First-principles data

Q: What does DFT (PBEsol) give for MgPdTe4 (P21/c) (+1% biaxial strain in the (010) plane)?
A: The longest distance from Te to its first shell of neighbours is 3.007 Å and the strain normal to the (010) plane is -0.963 %.

Q: What does SCAN give for Cr3GaP (Pm-3m) (remark: doubtful)?
A: The formation energy is 0.4 eV/atom.

Q: What does PBE+D3 give for ZnAl (R-3m) (+2% biaxial strain in the (0001) plane)?
A: The volume is 16 Å³/atom.

Task: estimate the DFT (PBEsol) result for In3As2Sb (Cm) (Cm order with 44% unlike pairs).
Answer: energy relative to the Cm order with 50% unlike pairs 4.134 meV/atom